Computed values

| formula | symmetry | case | method | remark | formation energy [eV] |
|---|---|---|---|---|---|
| Na2WO4 | Fd-3m | neutral W vacancy, 56-atom cell, from the pure elements | r2SCAN meta-GGA | doubtful: it includes the strain energy of another functional's geometry | 17.99 |
| Co₃NiSi₈ | #221 | neutral Si_Co defect, 24-atom supercell, referenced to the pure elements | LAK | doubtful: it includes the strain energy of another functional's geometry | 2.81 |
| MgCdZnO₃ | #8 | neutral V_O defect (next to 2 Cd, 1 Mg and 1 Zn), 36-atom supercell, referenced to the pure elements | DFT (PBEsol) | - | 3.00 |
| Ga₂Al₂PAs₃ | #156 | neutral Pᵢ defect, 32-atom supercell, referenced to the pure elements | DFT (PBEsol) | doubtful: it includes the strain energy of another functional's geometry | 2.25 |
| TiW | #221 | neutral V_W defect, 32-atom supercell, W-rich conditions | LAK | doubtful: it includes the strain energy of another functional's geometry | 1.44 |
| WMoS₃Se | #156 | neutral V_S defect (site 2 of 6), 36-atom supercell, referenced to the pure elements | optB88-vdW | doubtful: it includes the strain energy of another functional's geometry | 3.14 |
| CoNiSi₄ | #123 | neutral V_Co defect, referenced to the elemental phases, 24 atoms per supercell, biaxial ε∥ = -2% in (001) | RPBE | doubtful: it includes the strain energy of another functional's geometry | 2.42 |
| In₆As₅Sb | #6 | neutral V_In defect (site 3 of 6), 24-atom supercell, referenced to the pure elements | DFT (PBE) | doubtful | 3.09 |
| YCoGa₅ | #123 | neutral Co_Ga defect (12-fold site), 28-atom supercell, referenced to the pure elements | DFT (PBE) | - | 0.76 |
| Sn₂Ge₅Si₅ | #6 | neutral V_Ge defect (site 3 of 5), 24-atom supercell, referenced to the pure elements | r2SCAN meta-GGA | doubtful: it includes the strain energy of another functional's geometry | 2.77 |
| SiGe | P1 | neutral Ge-on-Si antisite (site 2 of 6), 36-atom cell, Si-rich | PET-MAD-S 1.6 (machine-learned potential) | - | 0.00 |
| Cd₃ZnS₄ | #215 | neutral V_Cd defect, 32-atom supercell, referenced to the pure elements | PBE+D3(BJ) | doubtful: it includes the strain energy of another functional's geometry | 3.87 |
| HfTi₄N₅ | #166 | neutral V_Ti defect (site 1 of 2), 40-atom supercell, referenced to the pure elements | DFT (PBEsol) | - | 3.97 |
| Ru₄PdNi₃Si₄ | #6 | neutral V_Si defect (next to 6 Ni, 1 Pd and 2 Ru), 24-atom supercell, referenced to the pure elements | r2SCAN meta-GGA | - | 3.40 |
| InGaSb₂ | #1 | neutral Ga_Sb defect (next to 3 Ga and 1 In), 36-atom supercell, referenced to the pure elements | r2SCAN+rVV10 | doubtful: it includes the strain energy of another functional's geometry | 1.30 |
| WMoSe4 | P-6m2 | neutral Se-on-W antisite, 24-atom cell, from the pure elements | optB86b-vdW | doubtful: it includes the strain energy of another functional's geometry | 4.91 |
| orthorhombic LaScO₃ | #62 | neutral V_La defect, 40-atom supercell, referenced to the pure elements | SevenNet-0 (machine-learned potential) | - | 12.04 |
| SnSiGe₂ | #31 | neutral Ge_Si defect, 32-atom supercell, referenced to the pure elements | r2SCAN meta-GGA | - | -0.06 |
| As₂Te₃ | #12 | neutral As_Te defect (site 3 of 3), 30-atom supercell, Te-rich conditions | r2SCAN+D3(BJ)-ATM | doubtful | 0.69 |
| HfTi₃Si₄ | #6 | neutral V_Ti defect (site 3 of 3), 32-atom supercell, referenced to the pure elements | PET-OMAD-S (machine-learned potential) | - | 3.21 |
| GeSi₃ | #156 | neutral V_Si defect (site 7 of 9), 36-atom supercell, Si-rich conditions | TPSS | doubtful: it includes the strain energy of another functional's geometry | 3.27 |
| Ge₃Si₃N₈ | #146 | neutral Si_Ge defect, 28-atom supercell, referenced to the pure elements | DFT (PBE) | doubtful: it includes the strain energy of another functional's geometry | -2.60 |
| MoN | #159 | neutral V_N defect (site 2 of 2), 48-atom supercell, N-rich conditions | r2SCAN meta-GGA | - | 2.29 |
| NbMoSe₄ | #187 | neutral V_Nb defect, 24-atom supercell, referenced to the pure elements | DFT-LDA | doubtful: it includes the strain energy of another functional's geometry | 4.34 |
| cubic CdS | #216 | neutral V_Cd defect, 32-atom supercell, Cd-rich conditions | MACE-MPA-0+D3(BJ) (machine-learned potential) | - | 2.69 |
| TaTi3Si3Ge | Pmm2 | neutral Si-on-Ti antisite (site 3 of 3), 32-atom cell, from the pure elements | PET-OMat-S (machine-learned potential) | - | 1.55 |
| hcp Al | - | neutral Hᵢ defect, 36-atom supercell, referenced to the pure elements | DFT (PBEsol) | - | 0.56 |
| AlGaB₄N₆ | #6 | neutral V_N defect (site 3 of 6), 24-atom supercell, referenced to the pure elements | r2SCAN meta-GGA | - | 2.77 |
| Ta₂NbWC₄ | #156 | neutral Nb_Ta defect (site 1 of 2), 32-atom supercell, referenced to the pure elements | DFT (PBEsol) | - | 0.04 |
| 2H-MoSe2 | P63/mmc | neutral Mo-on-Se antisite, under +3.6% of biaxial strain in the (0001) plane, 24-atom cell, Mo-rich | DFT-LDA | doubtful: it includes the strain energy of another functional's geometry | 4.53 |
| ThRhAl | #157 | neutral Bᵢ defect, 27-atom supercell, referenced to the pure elements | r2SCAN meta-GGA | - | 1.30 |
| W₂Mo₂SSe₇ | #156 | neutral V_Mo defect (next to 3 S and 3 Se), 36-atom supercell, referenced to the pure elements | PBE+D3(BJ) | - | 5.71 |